First-principles data

1. Al4Se3S3 in Cm, -1% uniaxial strain along [001]: HSE06+D3(BJ) (remark: without LO-TO splitting) highest Γ-point phonon frequency 527 cm-1
2. KCdF2Br in P4/mmm: SCAN+rVV10 theoretical band gap E_g 3.1 eV
3. YScO3 in Imma: MACE-MPA-0 (machine-learned potential) (remark: without LO-TO splitting) highest Γ-point phonon frequency 663 cm-1
4. Na2AuBr in Fm-3m: vdW-DF3-opt2 direction-averaged hole mass m_h (harmonic mean) 0.336 m0, VRH shear modulus G 9.30 GPa, E_Hill 24.74 GPa, C11 56.65 GPa, C12 8.08 GPa
5. TaNiCo4 in F-43m: PBEsol near-Fermi-level density of states (DOS, window half-width ≈ 0.2 eV) 1.720 states/eV per atom, DOS spin polarization near E_F -66.03 %, VRH shear modulus G 100.7 GPa, E_Hill 264.8 GPa, C11 370.2 GPa, C12 172.6 GPa
6. Co2CdGe2 in P-3m1: HSE06 near-Fermi-level density of states (DOS, window half-width ≈ 0.2 eV) 0.512 states/eV per atom, C11 99.26 GPa, C12 25.07 GPa, C13 169.6 GPa, C33 268.4 GPa, C44 24.43 GPa
7. CdIn2Te4 in I4/m: MS2 (remark: doubtful: it includes the strain energy of another functional's geometry) formation energy per atom -0.3 eV atom⁻¹
8. Al3Ga2PAs4 in Imm2: r2SCAN (remark: without LO-TO splitting) highest Γ-point phonon frequency 426 cm-1
9. LaNi3Cu2 in P6/mmm, -1.2% biaxial strain in the (0001) plane: r2SCAN ε_zz (z normal to the (0001) plane) 0.826 %
10. KNa2Au3C6 in C2/m: rSCAN (remark: doubtful: it includes the strain energy of another functional's geometry) formation energy per atom 0.2 eV atom⁻¹
11. Hg2Mg3S4Se in R3m: r2SCAN lowest ω_opt(Γ) (< 0 if imaginary) 19.84 cm-1
12. CdZnIn4O8 in R3m: TASK conduction-band effective mass 0.24 m0